Simulation summary

r2SCAN run on trigonal PdNi2Sc6 [P-3m1, #164] finished: shear modulus = 30 GPa, Young's modulus = 80 GPa
r2SCAN run on LaMg6Sn2 [P4/mmm] finished: shear modulus = 25 GPa, Young's modulus = 65 GPa